Simulation summary

Q: What does GGA-PBEsol give for TaSi$_{4}$C$_{5}$ in No. 156?
A: The average DOS within approximately ±0.2 eV of the Fermi level is 0.281 states/eV per atom.

Q: What does LDA (VWN) give for TiWGe in P-62m (at 3 GPa)?
A: The average DOS within approximately ±0.2 eV of the Fermi level is 0.882 states/eV per atom.